Within HSE06 on r2SCAN geometries, an O atom (bonded to 1 In, 2 Ga and 1 Zn; 3.12 Å from the defect) at an O vacancy holding two H (charge +2; as one H on metal and a hydroxyl; the missing O was bonded to 2 In and 1 Ga; nearest metals In at 2.1 Å, In at 2.4 Å, Ga at 2.4 Å, Ga at 3.2 Å and Zn at 3.5 Å) in amorphous multicomponent oxide with In, Ga and Zn cations in a mole ratio of 3:1:2 (remark: such values missed their lab check; a learned potential made the glass) is found to have a ¹⁷O NMR quadrupolar coupling parameter C_Q of -2.87 MHz. polar orthorhombic Hf0.5Zr0.5O2 (space group 29) with cation-site Sc at 12.5% and compensating O vacancies on 3.12% of the O sublattice (0 GPa, one Hf14Zr14Sc4O62 quasirandom supercell, spatially uniform +P to −P switching, tetragonal pathway) was studied in DFT-PBEsol (remark: not checked against measurements), where its polarisation switching barrier equals 22.8 meV per formula unit, its E_reversed − E_initial (dopants fixed in place) equals 6.4 meV per formula unit and its P_sp (half the switching charge along c) equals 42.3 μC/cm2. Na on Hf's site in monoclinic HfO2 (P21/c) (in its lowest form at each charge) was studied in DD-r2SCAN (remark: not checked against measurements), where its ΔV_rel (q = -3, E_F = E_V) equals 10.4 Å³, its relaxation volume of the defect with charge -3, electron chemical potential at the CBM equals 6.6 Å³, its sensitivity of the defect formation energy to biaxial tensile strain in the (001) plane, charge state -3, electron chemical potential at the VBM equals -231 meV/% and its strain derivative of the defect formation energy under uniaxial tension along [100], charge state -3, Fermi level at the VBM equals -177 meV/%. Within r2SCAN + transition-state theory, O-site vacancy in amorphous quaternary In–Ga–Zn–O, In:Ga:Zn = 1:3:2 (average over samples) (remark: a learned potential made the glass; not checked against measurements) is found to have a log₁₀(D / cm² s⁻¹) at 100 °C for E_F = E_CBM, including trapping at q = 0 of -22.7, a log₁₀(D / cm² s⁻¹) at 200 °C for E_F = E_CBM, including trapping at q = 0 of -18.2, a log₁₀(D / cm² s⁻¹) at 300 °C for E_F = E_CBM, including trapping at q = 0 of -15.3 and a log₁₀(D / cm² s⁻¹) at 400 °C for E_F = E_CBM, including trapping at q = 0 of -13.3. Within DFT (r2SCAN), an O atom (bonded to 3 In and 1 Zn; 3.41 Å from the defect) at interstitial H (charge -1; as H on metal; nearest metals Zn at 1.6 Å, Zn at 1.9 Å, In at 2.9 Å, Zn at 3.0 Å and Zn at 3.0 Å) in amorphous In-Zn mixed oxide with a molar In-to-Zn ratio of 1:3 (remark: such values missed their lab check; a learned potential made the glass; usually not the lowest form at this charge) is found to have a ¹⁷O NMR quadrupolar coupling parameter C_Q of 4.27 MHz and a η_Q of 0.50. Diffusion of interstitial hydrogen in Au (Fm-3m) was studied in r2SCAN+rVV10 on rescaled r2SCAN geometries (remark: the same calculation in r2SCAN missed its lab check on activation energies), where its migration energy for three-dimensional diffusion excluding zero-point energy equals 0.16 eV and its ZPE-corrected 3D migration barrier (ZPE from r2SCAN) equals 0.12 eV. the H2SO4-induced splitting of the Si–N bond in a water-solvated silicon nitride cluster (Si(NH2)3-N(SiH3)2) (3 more waters included explicitly, 1 mol dm⁻³ etchant with its components already associated, proceeds associatively) was studied in ωB97M-V/C-PCM//B3LYP-D4 (remark: this method missed its lab check; the change with temperature is unreliable; probably overstates the barrier, as another protonated group would leave first; ωB97M-V's Si-N barriers are far below those from measured etch rates), where its log10 k (Eyring, per bond, k in s⁻¹, 80 °C, 1 M preassociated etchant) equals -0.3 and its log10 k (Eyring, per bond, k in s⁻¹, 160 °C, 1 M preassociated etchant) equals 1.9. An O vacancy (charge +2; 3.5 Å into the amorphous SiO2 from the interface; nearest its centre are Si at 2.2 Å, O at 2.4 Å and O at 2.6 Å) in a stack of HfO2 (monoclinic, (001) orientation) on SiO2 (amorphous) was studied in PBEsol on HSE06 geometries (remark: atoms' shifts narrowly missed their lab check; one small model of the interface; includes a wider rearrangement of the stack; atoms move off their sites), where its defect-induced initial-state O 1s CLS of a single atom at 3.7 Å from the centre of the defect equals 0.52 eV, its defect-induced initial-state Si 2p CLS of a single atom at 3.9 Å from the centre of the defect equals 1.72 eV, its initial-state O 1s BE shift due to the defect for the atom with the lower of 2 distinct values 4.0 Å from its center equals 0.79 eV, its initial-state ΔBE(O 1s) due to the defect (single atom, higher ΔBE of 2 site types 4.0 Å from defect center) equals 2.60 eV, its initial-state Si 2p BE shift due to the defect for the atom with the lower of 2 distinct values 4.0 Å from its center equals 0.96 eV and its initial-state ΔBE(Si 2p) due to the defect (single atom, higher ΔBE of 2 site types 4.0 Å from defect center) equals 1.07 eV. Within DFT (r2SCAN), an O atom (bonded to 2 In and 1 Ga; 2.76 Å from the defect) at an O vacancy holding two H (charge +2; as one H on metal and a hydroxyl; the missing O was bonded to 1 In and 2 Ga; nearest metals Ga at 1.8 Å, Ga at 1.9 Å, In at 2.4 Å, Ga at 3.4 Å and In at 3.8 Å) in amorphous In-Ga mixed oxide with a molar In-to-Ga ratio of 1:1 (remark: not checked against measurements; a learned potential made the glass; without the cell's charged background, about 0.2 eV higher per unit of positive charge; with the core hole its sign may differ) is found to have an initial-state chemical shift of the O 1s binding energy from its mean in the defect-free film of 0.16 eV and an O 1s binding energy shift without final-state effects, relative to the same atom in the absence of the defect of 0.16 eV. the Xe–Hf pair (neutral atoms, isolated) (unrestricted formalism, lowest electronic state obtained) was studied in scalar-relativistic r2SCAN, where its ⟨S²⟩ at 2.6 Å equals 2.10, its ⟨S²⟩ at 2.8 Å equals 2.11, its ⟨S²⟩ at 3 Å equals 2.12, its ⟨S²⟩ at 3.25 Å equals 2.12 and its ⟨S²⟩ at 3.5 Å equals 2.13. Within PBE0-D3(BJ), the gas-phase reaction SiF(NMe2)3 → SiF(NMe2)2 + NMe2 (remark: not checked against measurements) is found to have a bond dissociation energy at 298 K (as an enthalpy) of 400.1 kJ/mol and a reaction entropy at a temperature of 298 K and a pressure of 1 bar of 201 J/(mol K). Within DFT (r2SCAN), a freestanding 0.52 nm thick membrane with (100) surface orientation, made of AsNb (I4_1md) (3-atomic-layer-thick film) (remark: this method missed its lab check on elements' work functions; magnetic here, unlike the bulk, perhaps spuriously) is found to have a WF of 4.57 eV. a free-standing (100) nanosheet of β-Ga2O3 (C2/m) containing 6 layers of cations (planes indexed in a 12.2 Å × 3.0 Å × 5.8 Å cell, no surface passivation, after in-plane cell relaxation, using pre-relaxation areas) was studied in one-shot HSE06 on r2SCAN+rVV10 orbitals and geometries (remark: not checked against measurements; the k-mesh can miss a band edge), where its ionization energy averaged over both surfaces equals 8.23 eV, its E_vac − E_CBM averaged over both faces equals 4.09 eV and its calculated bandgap (counting any surface states) equals 4.1 eV. the gas-phase dissociation TiF(NMe2) → Ti(NMe2) + F was studied in r2SCAN-D4//ωB97X-D3(BJ) (remark: not checked against measurements; a ground state's spin is unsure), where its bond dissociation energy at 0 K equals 6.58 eV. the gas-phase reaction MoOF4 + cyclo[OSiH2OSiH2] → MoO(OSiH2OSiH2F)F3 (second reactant: a molecular model of a siloxane ring of two Si; surface modeled: silica) was studied in PW6B95-D3(BJ)//ωB97X-D3(BJ) (remark: not checked against measurements; the new group bends back onto the metal, which a surface may not allow), where its heat of reaction ΔH at 298 K equals -184.2 kJ/mol. The reaction Si2H6(g) + H* → Si2H5* + H2(g) (exchange with a surface group; the molecule's Si atom gives one of its own H atoms to the leaving group, and takes the surface's) at a surface Si atom that is rebonded to a step on H-covered Si(001)-2×1 with rebonded SB steps (4.73 nm² cell) was studied in ωB97M-V//r2SCAN+rVV10 (remark: not checked against measurements), where its E_a from the adsorbed state equals 2.30 eV, its E_TS − E(separated reactants) equals 1.77 eV, its reverse activation energy from the adsorbed products equals 2.14 eV and its energetic span δE, max(E_j − E_i) with state j after state i, desorption included equals 2.30 eV.